r2SCAN+rVV10 run on amorphous TiO₂ with 4.1 OH per 100 Å² of surface, reaction [C5H6N]* + Ru(tmm)(CO)3 → [C5H6N]Ru(tmm)(CO)2* + CO (Ru(tmm)(CO)3 = tricarbonyl(trimethylenemethane)ruthenium) at a full inhibitor layer of pyridine (bound by pyridine + H* → C5H6N*; 1.4 per nm²), simulation cell cross-section 1.46 nm² (remark: not checked against measurements; from a constrained structure, not a true saddle; one patch of a glass that a learned potential made; the reference layer relaxed to a lower form) finished: ETS relative to the separated reactants = 1.75 eV, ETS − EIS, with the adsorbed state as initial state (IS) = 2.49 eV
r2SCAN on r2SCAN+rVV10 geometries run on H₁₂Si₁₀₈ model of a-Si:H with 10% H, reaction Si-H + HF → Si-F + H2 of one molecule with one Si-H bond, at one 1.49 Å bond picked as typical, with the attacked Si bonded to 2 H and 2 Si, and the leaving H to 1 Si (remark: barely checked against measurements; a learned potential made the glass; some cells of the glass have a lower form; probably about 0.2 eV too low, to judge by coupled cluster on molecules) finished: TS energy (relative to the isolated molecule and bare glass) = 1.40 eV